According to r²SCAN+rVV10, ZnO, layered hexagonal, buckling suppressed by constraint, cation-site dopants Na (4.17%) and Sc (4.17%) (zero pressure, one Zn₄₄Na₂Sc₂O₄₈ SQS) has a volume per cation site of 22.71 Å^3 and a lattice constant ratio (c/a) of 1.293.
At the r²SCAN+rVV10 level, an O atom (in CO; bonded to C, and to Mo of the surface) of reacted COS (split into CO (on Mo) and S (on Mo)) on clean (110) surface of molybdenum (areal coverage of 0.89 per square nanometer) (remark: other products may be lower) shows a r(O-C) of 1.24 Å, an adsorbate–surface O–Mo bond length of 2.29 Å and a z − z(top heavy atom of the adsorbate-free surface) of 2.2 Å.
According to HSE06 ΔSCF on r²SCAN geometries, Ge on N's site in wurtzite AlN (P63mc) (charge -1, atom: Al with 3 N at 1.89 to 1.90 Å and 1 Ge at 2.20 Å, 2.2 Å from the defect) (remark: such values missed their lab check, which had only other elements) has a ΔE_B(Al 2p) relative to the perfect crystal of -1.44 eV.
According to r²SCAN+rVV10//rev-vdW-DF2, the reaction RuH2(PF3)4(g) + 2 O2(g) → Ru(s) + 4 POF3(g) + H2(g) (remark: this method missed its lab check, putting depositions too far uphill) has a ΔE_rxn (electronic) of -9.32 eV, a free energy of reaction, ΔG_r, at 200 °C and a partial pressure of 1 bar for each gas of -10.43 eV, a free energy of reaction, ΔG_r, at 300 °C and a partial pressure of 1 bar for each gas of -10.65 eV and a free energy of reaction, ΔG_r, at 400 °C and a partial pressure of 1 bar for each gas of -10.86 eV.
At the r²SCAN ΔSCF on r²SCAN+rVV10 geometries level, an O atom (in Cl4HOSi2; bonded to H and Si; donating an H bond to O) of the adsorbed product of the step O-Si(SiCl3)Cl2* + H2O → O-Si(SiCl3)Cl(OH)* + HCl (earlier: Si2Cl6 binds at O-H and loses Cl as HCl; SiCl3 = trichlorosilyl) on amorphous InGaZnO₄ with a surface OH density of 6.9 nm⁻² (areal coverage of 0.86 per square nanometer) (remark: not checked against measurements; one small patch, and a learned potential made the glass; the surface is metastable, as it has a lower form; the product may have lower forms) shows an O 1s core-level shift with respect to O bound to 2 H atoms in gaseous H₂O of -3.11 eV, an initial-state component of the O 1s binding energy shift with respect to O coordinated by 2 H atoms in gaseous H₂O of -0.40 eV and a screening term in ΔE_B(O 1s) relative to O bound to 2 H in H₂O(g) of -2.71 eV.
At the r²SCAN-D4/SMD//B3LYP-D4 level, the oxidation of the Ge–Si bond in the SiGe cluster model GeHF₂-SiH₃ by H₂O₂ in aqueous solution (3 extra explicit H2O, [etchant] = 1 M, multistep oxidation pathway) (remark: this method missed its lab check) shows a Gibbs energy change ΔG for forming the prereaction complex from the separated reactants at 25 °C of 17.3 kJ/mol, a relative Gibbs free energy of Int1 (bond unbroken, 25 °C, separated reactants = 0) of 38.2 kJ/mol, a G(INT2) − G(separated reactants) at 25 °C (bond cleaved, no new bond in its place) of 27.6 kJ/mol, a Gibbs energy of the third transition state relative to the separated reactants (Ge-O forms, O-O breaks and H transfer, 25 °C) of 41.4 kJ/mol and a Gibbs free energy change from the separated reactants to the product complex at 25 °C of -435.6 kJ/mol.
According to r²SCAN molecular dynamics, the recoil ejection of O from the surface of bare wurtzite ZnO(10-10) (kick along the outward normal to the O atom, which has 3 O-Zn bonds to the surface and is outermost, 1.34 nm² cell at 0 K, one trajectory after a recoil of 7.07 eV) has a maximum attractive force on the departing O atom of 4.47 eV/Å, an O height change z − z_0 at the peak restoring force of 1.07 Å, a polar ejection angle θ as the O clears the surface of 42 °, a tangential kinetic energy of the oxygen atom as it breaks free of the surface of 0.32 eV, a substrate kinetic energy as the oxygen atom escapes from the surface of 0.37 eV and a greatest atomic displacement in the substrate at the instant the recoiling O escapes of 0.55 Å.
At the DFT (r2SCAN) level, a Zn atom (with a share of the trapped electrons; neighbours O at 1.91, 1.91 and 2.11 Å; nearest metal In at 2.70 Å; 3.77 Å from the defect) at interstitial H (charge -1; as a hydroxyl; nearest metals In at 2.4 Å, In at 2.5 Å, Ga at 2.9 Å, Ga at 2.9 Å and In at 3.1 Å) in amorphous phase of In-Ga-Zn-O with 4:2:3 cation stoichiometry (remark: a learned potential made the glass; it may ionize in a larger cell; metals trap two of the electrons, and in HSE06 such forms are almost never as stable as charge +1; includes a lasting rearrangement of the glass) shows an excess s-electron population in the atomic sphere over that of the same atom in the absence of the defect of 0.06.
According to DD-PBE0 on HSE06 geometries, H in an interstitial position in zinc-blende SiGe (No. 216) (an ordered alloy, charge 0, spin 1/2, about C3v symmetry, nucleus: Si with 4 Ge at 2.40 to 2.41 Å and 1 H at 2.54 Å, 5.92 Å from the atom with the most spin, mean of 3 alike) (remark: this charge is never the stable one; probably depends on the cell's size; sensitive to the k-mesh) has a spin-up minus spin-down electron count in the atom's Voronoi cell of 0.014 electrons.
According to rev-vdW-DF2, the reaction Al(CH3CH(CH2)CH3)2(EtCp)* → Al(CH3CH(CH2)CH3)(EtCp)* + CH3CH(CH2)CH3* on Al/Ir-terminated IrAl(110) (remark: this method puts whole depositions too far uphill) has a reaction energy at infinite separation of the adsorbed species of -0.43 eV.
According to DFT (r2SCAN), an In atom (bonded to 6 O; 2.78 Å from the defect) at interstitial H (charge +1; as a hydroxyl; nearest metals In at 2.6 Å, Ga at 2.6 Å, In at 2.8 Å, In at 3.1 Å and In at 3.1 Å) in amorphous phase of In-Ga-Zn-O with 3:2:1 cation stoichiometry (remark: such values missed their lab check, which had only other elements; a learned potential made the glass; includes a lasting rearrangement of the glass; the sign means little, as η is near 1) has a C_Q(¹¹⁵In) of 155 MHz and a quadrupole asymmetry parameter η of 0.94.
According to PBE0-D3(BJ) on r²SCAN+rVV10 geometries, one CO2 molecule in amorphous SiOCN with 11 at.% H (Si₄₀O₄₀N₁₈C₁₀H₁₄ model) (most favorable site in one cell, center to nearest glass atom 2.66 Å before insertion, shortest contact after insertion 2.09 Å for O–H) (remark: not checked against measurements; the glass is a bond-switching model; for the intact gas, which may also react with the glass) has an insertion energy (from the gas phase, negative when bound) of -0.44 eV.
At the LAK on r²SCAN geometries level, an In atom (bonded to 6 O; 3.04 Å from the defect) at an O vacancy holding two H (charge 0; as two H on metals; the missing O was bonded to 1 In and 2 Zn; nearest metals Zn at 2.2 Å, In at 2.2 Å, Zn at 2.4 Å, In at 2.9 Å and Zn at 3.2 Å) in amorphous phase of In-Ga-Zn-O with 2:1:3 cation stoichiometry (remark: such values missed their lab check, which had only other elements; a learned potential made the glass) shows a C_Q(¹¹⁵In) of -246 MHz.
At the PBEsol on HSE06 geometries level, an O vacancy (charge 0; 3.1 Å into the amorphous ZrO2 from the interface; nearest its centre are Zr at 2.4 Å, O at 2.5 Å and Zr at 2.5 Å) in a stack of amorphous ZrO2 on amorphous Al2O3 (remark: atoms' shifts narrowly missed their lab check; one small model of the interface; includes a wider rearrangement of the stack) shows an initial-state O 1s BE shift due to the defect for the atom with the lower of 2 distinct values 3.6 Å from its center of -0.10 eV, an initial-state ΔBE(O 1s) due to the defect (single atom, higher ΔBE of 2 site types 3.6 Å from defect center) of -0.02 eV, a defect-induced Al 2p core-level binding-energy shift without final-state effects, for an individual atom 3.7 Å from the defect centre of -0.13 eV, a defect-induced O 1s core-level binding-energy shift without final-state effects, for an individual atom 3.7 Å from the defect centre of -0.07 eV and a defect-induced O 1s core-level binding-energy shift without final-state effects, for an individual atom 3.8 Å from the defect centre of -0.07 eV.
At the r²SCAN+rVV10 level, a freestanding Hf₀.₅Zr₀.₅O₂ membrane with (010) faces and 5 cation layers, derived from the polar oIII polymorph (Pca2_1) ([001] polar axis, Hf and Zr on alternating atomic planes, pristine surfaces) (remark: not checked against measurements) shows a longitudinal surface stress along the 5.06 Å edge of the surface cell (negative if compressive) of 1.08 N/m, a surface stress in the in-plane direction orthogonal to the 5.06 Å edge of the surface cell (positive values tensile) of 1.93 N/m and a surface shear stress magnitude along the 5.06 Å cell vector of 2.58 N/m.
At the r²SCAN+rVV10 level, one manganese atom on an unsupported 1H-WSe₂ monolayer with a pair of selenium vacancies stacked directly above one another in the two faces (adsorption site, 79-atom periodic sheet) shows a HOMO level, with the atom-side vacuum level as zero of -4.92 eV and a LUMO level, with the atom-side vacuum level as zero of -3.80 eV.
At the LAK on r²SCAN geometries level, an O atom (bonded to 1 In, 1 Ga and 1 Zn; 2.76 Å from the defect) at interstitial H (charge -1; as H on metal; nearest metals Ga at 1.8 Å, In at 2.0 Å, Zn at 2.5 Å, In at 3.1 Å and Ga at 3.2 Å) in amorphous phase of In-Ga-Zn-O with 2:1:1 cation stoichiometry (remark: such values missed their lab check; a learned potential made the glass; usually not the lowest form at this charge) shows a ¹⁷O quadrupolar coupling constant C_Q of 3.82 MHz.
At the PBE0-D3(BJ)//ωB97X-D3(BJ) level, gaseous SF2 (name: sulfur difluoride) shows an adiabatic ionization energy (AIE) of 9.88 eV.
According to hybrid DFT (HSE06), a Mg substitutional on Si in 4H-silicon carbide (4H polytype, charge -1, spin 1/2, on the quasi-cubic site of Si, about Cs symmetry, nucleus: C with 4 Si at 1.87 to 1.90 Å, 5.92 Å from the atom with the most spin, mean of 2 alike) has a smallest-magnitude principal component of the carbon-13 HFC tensor of -0.55 MHz, an intermediate-magnitude principal value of the ¹³C hyperfine tensor of -0.56 MHz, a principal ¹³C hyperfine coupling constant of largest magnitude of 7.34 MHz and a core polarisation term of the ¹³C isotropic HFCC of -2.96 MHz.
At the LAK on r²SCAN geometries level, an In atom (bonded to 5 O at 2.06 to 2.24 Å) in amorphous phase of In-Ga-Zn-O with 3:1:1 cation stoichiometry (defect-free quenched configuration #1) (remark: such values missed their lab check, which had only other elements; a learned potential made the glass) shows a C_Q(¹¹⁵In) of 112 MHz.
At the HSE06 ΔSCF level, an O atom (bonded to 1 H at 0.99 Å, 1 Ga at 1.90 Å and 1 Zn at 1.99 Å; bonded to the added H; 2.2 Å into the amorphous InGaZnO4 from the interface) at a Ga vacancy with added 2 H (charge +1; 2.0 Å into the amorphous InGaZnO4 from the interface) in a stack of bilayer of a-Al₂O₃ on top of a-InGaZnO₄ (remark: atoms' shifts narrowly missed their lab check; one small model of the interface; includes a wider rearrangement of the stack; a lower structure may be missing) shows a change in the same atom's O 1s binding energy on introducing the defect of 1.91 eV.
At the ωB97M-V//r²SCAN+rVV10 level, the etch step *Sr + *OH + HF(g) + NH3(g) → *Sr-F + H2O(g) + NH3(g) (HF turning OH into H2O, with NH3 as the proton's relay, with its F going to Sr) on hydroxylated tetragonal SrTiO3(001), SrO-ended, with 3.3 OH that bridge two Sr and 3.3 lattice OH per nm² (surface area of 1.21 nm² per cell) (remark: not checked against measurements; the surface is metastable, as it has a lower form) shows a co-adsorption energy of both molecules before reaction (negative if bound) of -1.36 eV, a net reaction energy including product desorption, relative to the separated reactants of -0.78 eV, a ΔE_rxn (separated reactants → adsorbed products, before desorption) of -2.06 eV and a total desorption energy of both volatile products of 1.27 eV.
According to r²SCAN-D4/SMD//B3LYP-D4, the aqueous cleavage of the Si-B bond of Si(OH)3-BH3⁻ (a cluster model of boron-doped silicon) by HF2⁻ (3 further explicit waters, etchant at 1 mol/L, direct path with no adduct) (remark: this method missed its lab check; continuum solvation is poor at so high a charge) has a Δ‡G at 25 °C (greatest increase from the reactants or any preceding local minimum) of 79.3 kJ/mol and a base-10 logarithm of the per-bond Eyring rate in s⁻¹ at 25 °C and an etchant concentration of 1 mol L⁻¹ of -1.1.
According to rev-vdW-DF2, SiH₂N(CH₃)₂* dissociation into N(CH₃)₂* and SiH₂* on the Co/Si-terminated CoSi(100) surface (remark: this method missed its lab check; further bonds break past the saddle) has an activation barrier relative to the adsorbed reactant of 1.30 eV.